Calculated properties

Q: What does r2SCAN+rVV10 shifted to the HSE06 gap give for monoclinic rubidium praseodymium yttrium selenide (Rb3Pr2YSe6) [C2/m, monoclinic]?
A: The refractive index at 589 nm normal to the ab plane is 2.31, the refractive index along the b axis at 589 nm is 2.47 and the RI at 589 nm (along a) is 2.47.

Q: What does r2SCAN shifted to the HSE06 gap give for hexagonal Fe1 O1 Se1 Yb1 [P6_3mc, hexagonal]?
A: The n(E ⊥ c) at 589 nm is 2.65 and the refractive index along the c axis at 589 nm is 3.08.